Calculated properties

Within transition-state theory on RPBE//r2SCAN+rVV10, the etch step (*Si)2(*SiI)SiI + Br(g) → (*Si)2SiIBr + *SiI• (Br• breaking the Si-Si dimer bond) on Si(100)-(2×1):I with one I on each dimer atom (1.18 nm² cell) (remark: r2SCAN+rVV10 missed its lab check on barriers; includes the strain of a crowded layer; semilocal DFT tends to lower or remove radicals' barriers) is found to have a log10 of the rate coefficient in s⁻¹ for crossing the activation barrier from the adsorbed state, 25 °C of -14.4, a log10 of the rate coefficient in s⁻¹ for crossing the activation barrier from the adsorbed state, 250 °C of -3.2 and a log10 of the rate coefficient in s⁻¹ for crossing the activation barrier from the adsorbed state, 600 °C of 2.8.

Within transition-state theory on r2SCAN+rVV10, the etch step (*N)3Si(NH2) + HF(g) + NH3(g) → (*N)2SiF(NH2) + *NH + NH3(g) (HF breaking the Si-N back bond, with NH3 as the proton's relay) on a-Si<sub>3</sub>N<sub>4</sub> with 4.3 NH<sub>2</sub>/nm² and 4.3 NH/nm² (at the Si that starts bonded to N at 1.72, N at 1.75, N at 1.77 and N at 1.77 Å, whose 1.77 Å bond breaks, 1.16 nm² cell) (remark: this method missed its lab check on barriers; a higher saddle may lie on the way; its edge-sharing tetrahedra may be unusually reactive; one patch of a glass that a learned potential made; one site of one small amorphous model; the barrier may be largely the molecule's release from another site; the surface is metastable, as it has a lower form) is found to have a log₁₀[k(25 °C)/s⁻¹] for reaction from the adsorbed complex of -24.6, a log₁₀[k(250 °C)/s⁻¹] for reaction from the adsorbed complex of -8.5 and a log₁₀[k(600 °C)/s⁻¹] for reaction from the adsorbed complex of 0.1.

The reaction GeCl3* + H* → GeCl2* + HCl(g) (elimination from an adsorbed fragment; the group's Cl leaves with the other site's H) at neighbouring atoms of two dimers in one row (Ge-GeCl3 and Ge-H) on otherwise H-terminated Ge(001)-(2×1) (2.56 nm² cell) was studied in transition-state theory on HSE06-D3(BJ)//r2SCAN+rVV10 (remark: not checked against measurements; the products lie above the transition state), where its log10(k/s⁻¹) at 300 °C equals -4.7, its log10(k/s⁻¹) at 400 °C equals -1.9 and its log10(k/s⁻¹) at 500 °C equals 0.2.

The reaction O-H* + HfCl4 → O-HfCl3* + HCl (first ligand exchange) on chlorinated alpha-Al<sub>2</sub>O<sub>3</sub>(0001), terminal Cl at 5.1 per nm² and bridging OH at 5.1 per nm² (1.37 nm² cell) was studied in transition-state theory on rev-vdW-DF2//r2SCAN+rVV10 (remark: r2SCAN+rVV10 missed its lab check on barriers), where its log10(k<sub>f</sub>/s⁻¹) at 300 °C starting from the adsorbed pre-reaction complex equals -3.5 and its log10(k<sub>f</sub>/s⁻¹) at 400 °C starting from the adsorbed pre-reaction complex equals -1.1.

The reaction O-CrO2Cl* + H2O → O-CrO2(OH)* + HCl (co-reactant's ligand exchange; following O-H* + CrO2Cl2 → O-CrO2Cl* + HCl; the grafted Cr is bonded to one O of the surface) on α-cristobalite SiO<sub>2</sub>(101) with single silanols (one OH per surface Si) at 4.9 per nm² (1.63 nm² cell) was studied in transition-state theory on ωB97M-V//r2SCAN+rVV10 (remark: r2SCAN+rVV10 missed its lab check on barriers; the products lie above the transition state), where its lg(k/s⁻¹), adsorbed state → TS, at 300 °C equals 6.6 and its lg(k/s⁻¹), adsorbed state → TS, at 400 °C equals 7.6.

The ligand transfer F* + AlCl2(CH3) → Cl* + AlFCl(CH3), which hands Cl to a top Hf atom (originally bonded to 6 F) on (100) HfF<sub>4</sub> (1.52 nm² cell) was studied in transition-state theory on ωB97M-V//r2SCAN+rVV10 (remark: r2SCAN+rVV10 missed its lab check on barriers; the products lie above the transition state), where its log10 of the rate constant of crossing the barrier in s⁻¹ from the start of the path, 150 °C equals 11.2, its log10 of the rate constant of crossing the barrier in s⁻¹ from the start of the path, 250 °C equals 11.3 and its log10 of the rate constant of crossing the barrier in s⁻¹ from the start of the path, 350 °C equals 11.5.

Within transition-state theory on r2SCAN+rVV10, the etch step (*Ge)(*GeCl)(*Si)SiCl → (*Ge)(*Si)SiCl2 + *Ge (Cl moving from its neighbour; once the site has reacted with 1 Cl2) on bare p(2×2)-reconstructed Si<sub>0.5</sub>Ge<sub>0.5</sub>(100) with buckled dimers (1.22 nm² cell) (remark: this method missed its lab check on barriers; one random arrangement of the alloy) is found to have a log10 of the barrier-crossing rate constant in s⁻¹ at 25 °C of -8.4, a log10 of the barrier-crossing rate constant in s⁻¹ at 250 °C of 0.8 and a log10 of the barrier-crossing rate constant in s⁻¹ at 600 °C of 5.6.

The ligand transfer F* + AlH(CH3)2 → H* + AlF(CH3)2, which hands H to a top Al atom (originally bonded to 5 F) on AlF<sub>3</sub> (amorphous) (1.39 nm² cell) was studied in transition-state theory on ωB97M-V//r2SCAN+rVV10 (remark: r2SCAN+rVV10 missed its lab check on barriers; a higher saddle may lie on the way; one site of one small amorphous model; the barrier may be largely the molecule's release from another site; the products lie above the transition state), where its log10 of the rate coefficient in s⁻¹ for crossing the activation barrier from the adsorbed state, 150 °C equals 3.0, its log10 of the rate coefficient in s⁻¹ for crossing the activation barrier from the adsorbed state, 250 °C equals 4.9 and its log10 of the rate coefficient in s⁻¹ for crossing the activation barrier from the adsorbed state, 350 °C equals 6.2.

Within transition-state theory on HSE06-D3(BJ)//r2SCAN+rVV10, the reaction TiCl4 → TiCl3* + Cl* (dissociative adsorption) on bare InP(110) (1.47 nm² cell) (remark: r2SCAN+rVV10 missed its lab check on barriers) is found to have a lg(k/s⁻¹), adsorbed state → TS, at 100 °C of 10.8, a lg(k/s⁻¹), adsorbed state → TS, at 200 °C of 11.2, a lg(k/s⁻¹), adsorbed state → TS, at 300 °C of 11.5 and a lg(k/s⁻¹), adsorbed state → TS, at 400 °C of 11.7.

Within transition-state theory on ωB97M-V//r2SCAN+rVV10, the reaction Mg(C5H5)2(g) → MgC5H5* + C5H5* (dissociative adsorption; MgC5H5 goes to the P atom and C5H5 to the Ga atom) at two bonded surface atoms (bare Ga and bare P) on clean GaP(110) (1.25 nm² cell) (remark: r2SCAN+rVV10 missed its lab check on barriers) is found to have a lg(k/s⁻¹), adsorbed state → TS, at 400 °C of 3.1, a lg(k/s⁻¹), adsorbed state → TS, at 550 °C of 4.9 and a lg(k/s⁻¹), adsorbed state → TS, at 700 °C of 6.1.

The reaction B(C2H5)3(g) → B(C2H5)2* + C2H5* (dissociative adsorption; B(C2H5)2 goes to the N atom and C2H5 to the Al atom) at two bonded surface atoms (bare Al and bare N) on bare AlN (11-20) surface (1.07 nm² cell) was studied in transition-state theory on HSE06-D3(BJ)//r2SCAN+rVV10 (remark: r2SCAN+rVV10 missed its lab check on barriers), where its log10(k<sub>f</sub>/s⁻¹) at 1100 °C starting from the adsorbed pre-reaction complex equals 11.0, its log10(k<sub>f</sub>/s⁻¹) at 1350 °C starting from the adsorbed pre-reaction complex equals 11.3 and its log10(k<sub>f</sub>/s⁻¹) at 1600 °C starting from the adsorbed pre-reaction complex equals 11.6.

The reaction O-Zr(NMe2)3* + H2O → O-Zr(NMe2)2(OH)* + HNMe2 (co-reactant's ligand exchange; following O-H* + Zr(NMe2)4 → O-Zr(NMe2)3* + HNMe2; the grafted Zr is bonded to two O and one OH of the surface) on (001) surface of monoclinic ZrO<sub>2</sub>, hydroxylated with 7.5 bridging OH per nm² (1.07 nm² cell) was studied in transition-state theory on rev-vdW-DF2//r2SCAN+rVV10 (remark: r2SCAN+rVV10 missed its lab check on barriers; a higher saddle may lie on the way; a lower path may exist; the barrier may be largely the molecule's release from another site), where its log10(k<sub>f</sub>/s⁻¹) at 300 °C starting from the adsorbed pre-reaction complex equals 7.2 and its log10(k<sub>f</sub>/s⁻¹) at 400 °C starting from the adsorbed pre-reaction complex equals 8.0.